Formula, Functional, Remark, Energy barrier for the surface reaction from the adsorbed initial state [eV]
the reaction SiBrCl* → SiBr* + Cl* on Si-terminated C49-TiSi2(021) (axes a < c < b), optB88-vdW//rev-vdW-DF2, the same calculation in rev-vdW-DF2 missed its lab check, 0.45